Computed values

formula; symmetry; system; theory; remark; result
Si(111) with one H on each top Si atom; -; etch step (*Si)3SiH + HCl(g) → (*Si)2SiHCl + *SiH (HCl breaking the Si-Si back bond), 1.15 nm^2 surface supercell; transition-state theory on rev-vdW-DF2//r²SCAN+rVV10; r2SCAN+rVV10 missed its lab check on barriers; "log10 of the reaction rate per free site (s⁻¹) from the gas at 1 Torr and 25 °C -21.9; log10 of the reaction rate per free site (s⁻¹) from the gas at 1 Torr and 250 °C -11.1; log10 of the reaction rate per free site (s⁻¹) from the gas at 1 Torr and 600 °C -5.3; log10 of the rate constant (s⁻¹) from the adsorbed state at 25 °C -15.0"
MFM capacitor at 0 V (ferroelectric: Pca21 HfO₂ (111), both electrodes: Si-terminated NiSi₂ (111)); -; 6 cation layers thick, fluorite-type NiSi₂ strained to match the film, abrupt interfaces, single domain, polarization relative to cubic fluorite; r²SCAN+rVV10; not checked against measurements; average out-of-plane polar cation–anion displacement in the bulk 0.17 Å
2H-WS₂; No. 194; Znᵢ; DD-RSH-CAM; "a further charge may be stable; a lower state may be missing; this method missed its lab check"; "highest stable charge state 2 e; lowest thermodynamically stable charge state 0.00 e"
MoSi₂; No. 139; Al on Mo's site at the stacking fault on (110), R = 1/4[11̄1]; RPBE on r²SCAN geometries; not checked against measurements; segregation energy at the site closest to the fault plane (negative = bound) -0.120 eV
melt-quenched amorphous InGaZnO₄ (quench rate 270 K/ps); -; "O atom (bonded to 1 In and 2 Ga; 3.52 Å from the defect) at an O vacancy holding one H (charge -1; as H on metal; the missing O was bonded to 2 In and 1 Ga; nearest metals Zn at 1.5 Å, In at 1.9 Å, Zn at 2.1 Å, Zn at 2.6 Å and Ga at 3.0 Å)"; r²SCAN; "such values missed their lab check; a learned potential made the glass; metals trap two of the electrons, and in HSE06 such forms are almost never as stable as charge +1; includes a lasting rearrangement of the glass"; "oxygen-17 quadrupolar coupling C_Q 3.22 MHz; asymmetry parameter of the nuclear quadrupole interaction 0.38"
bare Si₀.₇₅Ge₀.₂₅(001)-2×1 surface, epitaxially strained to silicon (−1.0%); -; reaction AsH3(g) → AsH2* + H* (dissociative adsorption) at the two atoms of one dimer (bare Ge and bare Ge), periodic surface cell, 2.36 nm²; HSE06-D3(BJ)//r²SCAN+rVV10; "r2SCAN+rVV10 missed its lab check on barriers; one random arrangement of the alloy"; "transition-state energy relative to the separated reactants -0.18 eV; reverse barrier 1.70 eV"
gas-phase reaction Zr(tBu)4 → ZrH(tBu)3 + Me2C=CH2; -; -; transition-state theory on ωB97M(2)//PBE0-D3(BJ); not checked against measurements; "lg(k∞/s⁻¹) at T = 200 °C -2.5; lg(k∞/s⁻¹) at T = 300 °C 0.3; lg(k∞/s⁻¹) at T = 400 °C 2.2"
Al (fcc) sigma-3 (112)[11̄0] symmetric tilt grain boundary containing F; -; areal solute density 1/0.78 nm⁻²; RPBE; only its sign in r2SCAN was checked against measurements; free-surface minus interface segregation energy per solute atom (Rice-Wang, negative = embrittling), with the solute at its as-cleaved surface site -0.86 eV
H at the fcc Rh Σ5 (210)[001] symmetric tilt GB; -; areal solute density 1/0.81 nm⁻²; r²SCAN; "only its sign was checked against measurements; the host has moments that may be an artifact"; "solute-induced change in the work of separation per solute atom in the Rice-Wang model, lowest-energy site on either fracture surface (negative = embrittling) -0.43 eV; change in ideal work of separation per area, solute in its most stable free-surface site on either side -0.09 J/m²"
gaseous ReOF4; -; name: tetrafluorooxorhenium; B2GP-PLYP-D3(BJ)//ωB97X-D3(BJ); not checked against measurements; "vertical ionisation energy (VIE) 10.59 eV; adiabatic ionization energy (AIE) 10.31 eV; vertical EA 2.26 eV; electron affinity (adiabatic) 2.71 eV; first VDE of the corresponding monoanion 3.16 eV"
bare TiN(100); -; "MoCl5 adsorbed on a full inhibitor layer of bis(dimethylamino)dimethylsilane (bound by SiMe2(NMe2)2 → SiC4H12N* + C2H6N*; 1.1 per nm²), less one molecule per cell,, 1.78 nm² cell, gas at 10 Pa"; transition-state theory on r²SCAN+rVV10; "not checked against measurements; with estimated vibrations"; log10 of the equilibrium fractional coverage by the intact molecule at 400 °C, ignoring reactions 0.0
crystalline Co(C₅H₅)₂; -; molecular crystal, P21/c symmetry, primitive-cell Z = 2, hypothetical structure with the Fe analogue as template; rev-vdW-DF2; -; "D_calc 1.657 g/cm3; unit cell dimension along the unique axis 8.088 Å"
F_i in a-In-Ga-Zn-O (In:Ga:Zn = 5:1:3); -; fluoride site in the -1 state, F–cation distances 2.02 Å (Zn), 2.33 Å (In), 2.38 Å (In), E_F at the CB edge, vs. ½F₂; HISS; "a learned potential made the glass; not checked against measurements; one site in one model"; defect formation energy, q = -1 -3.51 eV
the aqueous cleavage of the Si-Si bond of Si(OH)3-SiH2OH (a cluster model of silicon) by OH⁻; -; 3 further explicit waters, etchant at 1 mol/L, associative path; ωB97M-V/C-PCM//B3LYP-D4; this method missed its lab check; G(product complex) − G(separated reactants) at 25 °C -169.1 kJ/mol
pair of neutral Al and Sb atoms in vacuum; -; zero of energy at infinitely separated atoms, lowest electronic state obtained; scalar-relativistic r²SCAN; "not checked against measurements; the basis may hold a barely bound electron too tightly"; pair interaction energy at an interatomic distance of 0.4 Å 2350.8 eV
monoclinic HfO₂; -; Hᵢ–Hᵢ, charge -1, spin 1/2, about Ci symmetry, nucleus: O with 4 Hf at 2.13 to 2.24 Å, 4.08 Å from the atom with the most spin, mean of 2 alike; HSE; this charge is never the stable one; "isotropic ¹⁷O HFCC -3.19 MHz; anisotropic ¹⁷O hyperfine coupling constant b (A∥ = a + 2b) -0.74 MHz; e²qQ/h for ¹⁷O -0.60 MHz; nuclear quadrupole coupling asymmetry η 0.50; net spin within the atom's Voronoi cell 0.007 electrons; local p-channel spin population (PAW-sphere projection) 0.002 electrons"
gas-phase reaction [CuEt]2 → 2 CuEt; -; -; a collision-limit estimate on CCSD(T)//PBE0-D3(BJ); "not checked against measurements; the dimer is a loose pair"; "upper limit of log10 k∞ (k∞ in s⁻¹) at 200 °C 2.5; upper limit of log10 k∞ (k∞ in s⁻¹) at 300 °C 5.3; upper limit of log10 k∞ (k∞ in s⁻¹) at 400 °C 7.3"
amorphous In-Ga-Zn-O (In:Ga:Zn = 10:1:1); -; O atom (neighbours Ga at 1.88 Å (which has 4 O), In at 2.14 Å (5 O), In at 2.40 Å (6 O)), pristine, quenched model 4, 1 eV broadening, energies calibrated against the measured ZnO peak; LAK with a full core hole on r²SCAN geometries; "not checked against measurements; a learned potential made the glass"; peak photoabsorption cross section in the single-peaked O K-edge spectrum 1.19 Mb
vacancy of oxygen at the 180-degree domain wall on (010) in polar orthorhombic (Pca21) ZrO₂; -; tetragonal order reversed and polar layers in registry across the DW (local Pbca structure), defect charge +2, site (0.25, 0.25, 0.25) of the nonpolar reference cell, O site coordination 4, 1 defect/54 Å² of DW, DW propagation by O displacement across the cation plane; r²SCAN+rVV10; "not checked against measurements; uncorrected for its images' field, which can attract the wall"; "easier-direction activation barrier for a domain-wall step across the defect 1.095 eV; barrier to the wall stepping through the defect in the less favorable direction 1.166 eV; largest overall uphill energy for the domain wall to get past the defect, easier of the two directions 1.250 eV; overall energy barrier for the domain wall to pass the defect, harder direction 1.250 eV"
H atom elimination from AsHF₂ upon gas-phase electron capture to leave the AsF₂⁻ anion; -; -; PBE0-D3(BJ)//ωB97X-D3(BJ); not checked against measurements; E_th (thermochemical, 0 K) 1.67 eV
gaseous MoO2EtCl; -; name: chloro(ethyl)dioxomolybdenum; binary-encounter-Bethe (BEB) theory on Hartree-Fock orbitals with an ωB97M-V threshold; "not checked against measurements; Hartree-Fock's electronic state may differ from DFT's"; "k_iz (Maxwellian, T_e = 2 eV) 1.3e-16 m³/s; k_iz (Maxwellian, T_e = 3 eV) 1.5e-15 m³/s; k_iz (Maxwellian, T_e = 5 eV) 1.3e-14 m³/s; k_iz (Maxwellian, T_e = 10 eV) 8e-14 m³/s"
Zn-doped rocksalt AlN with 18.8% cation substitution and charge-compensating vacancies on 6.25% of the nitrogen sites; -; σ = 0, single SQS configuration, Al₃₉Zn₉N₄₅; GGA-PBEsol; the same calculation in r2SCAN+rVV10 missed its lab check; energy relative to the wurtzite-type (B4) structure 225.9 meV per formula unit
amorphous In-Ga-Zn-O (In:Ga:Zn = 5:1:6); -; "Zn atom (with a share of the trapped electrons; neighbours O at 1.97, 1.97 and 2.00 Å; nearest metal In at 2.56 Å; 2.48 Å from the defect) at an O vacancy holding one H (charge -1; as H on metal; the missing O was bonded to 2 In and 2 Zn; nearest metals Zn at 1.9 Å, In at 2.1 Å, In at 2.1 Å, Zn at 2.5 Å and In at 3.2 Å)"; r²SCAN; "such values missed their lab check; a learned potential made the glass; it may ionize in a larger cell; metals trap two of the electrons, and in HSE06 such forms are almost never as stable as charge +1; the sign means little, as η is near 1"; "⁶⁷Zn quadrupole coupling constant (C_Q) -13.1 MHz; asymmetry parameter of the nuclear quadrupole interaction 0.91"
the gas-phase dissociative electron attachment e⁻ + SbHCl → SbH + Cl⁻; -; -; CCSD(T)//ωB97X-D3(BJ); not checked against measurements; E_th (thermochemical, 0 K) -0.47 eV
amorphous In-Ga-Zn-O (In:Ga:Zn = 1:3:2); -; "O vacancy holding one H (charge 0; as H on metal; the missing O was bonded to 2 In and 1 Ga; nearest metals In at 1.7 Å, In at 2.0 Å, Ga at 2.2 Å, Zn at 3.4 Å and Zn at 3.5 Å)"; HSE; "not checked against measurements; a learned potential made the glass"; ΔE vs. the mean of the q+1 and q−1 charge states (state q never stable if ΔE > 0) 1.00 eV
SiH₃(NiPr₂) adsorbate on the clean (110) surface of molybdenum; -; molecular adsorption, coverage 0.89 nm⁻²; vdW-DF2; at best metastable, as a reacted form is lower in r2SCAN+rVV10; shortest Si(adsorbate)-Mo(surface) bond length 2.63 Å
gas-phase dissociation SiEt(NMe2)3⁺ → SiEt(NMe2)2⁺ + NMe2; -; -; ωB97M-V//ωB97X-D3(BJ); not checked against measurements; energy change on dissociation at 0 K 1.98 eV
gas-phase reaction NO → N + O; -; -; CCSD(T)//PBE0-D3(BJ); not checked against measurements; molar reaction enthalpy at 298 K 611.5 kJ/mol
gas-phase reaction cyclo[C(CH3)CH2CH2CH2CH] → cyclo[C(CH3)CHCH2CHCH] + H2; -; -; transition-state theory on PBE0-D3(BJ) with Lindemann falloff; the same calculation in ωB97M-V missed its lab check on main-group rates; log10 of the rate coefficient in s⁻¹ at 300 °C with N₂ as bath gas at 100 Pa -8.7
B atom at an interstitial site inside a suspended 2H-MoTe₂ monolayer; -; -; rev-vdW-DF2; not checked against measurements; binding energy of the free neutral atom to the sheet (positive if bound) 4.78 eV
CF₃CFCF₂CF₂CF₃ + F⁻ channel of DEA to gaseous C₅F₁₂; -; parent molecule: perfluoropentane; B2GP-PLYP-D3(BJ)//ωB97X-D3(BJ); not checked against measurements; E_th (thermochemical, 0 K) 1.45 eV
cubic Y₂O₃; -; Mo_Y, substitutional site 8a, coordination number 6 with O ligands, mean bond length at the site 2.28 Å; HSE; "less sure for a partly filled d or f shell; the carriers may be the host's own; a charge may not be stable; the host's gap may be too narrow"; "(0/-1) CTL above the VBM 5.53 eV; (0/-1) CTL below the CBM 0.12 eV"